| formula | symmetry | case | theory | remark | result |
|---|---|---|---|---|---|
| Ta2O5 | Cmmm | - | r²SCAN | - | a-axis lattice constant 3.845 Å; lattice constant b 13.06 Å; c lattice constant 3.865 Å |
| thortveitite-type scandium pyrogermanate | C2/m | Ge-site Ti, 1 in every 6 substituted | HSE | - | calculated maximum bandgap in the neighbourhood of the Fermi energy 6.181 eV; calculated HOMO-LUMO energy gap ΔEHL 6.181 eV |
| V4Fe3Co | P4/mmm | neutral missing Co atom, supercell of 32 atoms | r²SCAN | doubtful | average outward movement of the atoms coordinating the defect site -0.083 Å; max. displacement of host atoms 0.083 Å |
| ZnSiPAs | I212121 | P-site Te, 1 in every 8 substituted | GGA-PBEsol | - | substitution energy 1.51 eV |
| BaSr2S3 | C2/c | - | r²SCAN | - | bulk elastic modulus 49 GPa |
| NiAs-type aluminum phosphide | P63/mmc | neutral Al on the P site, 72-atom host supercell, P-rich regime | HSE | doubtful: it includes the strain energy of another functional's geometry | energy of formation 3.32 eV |
| Sn3Ge3N8 | Imm2 | - | GW (G0W0@PBEsol) | - | calculated band gap 1.62 eV |
| InAl3As2Sb2 | Cm | - | PET-OMat-S (machine-learned potential) | - | mean atomic volume 28.2 Å^3/atom |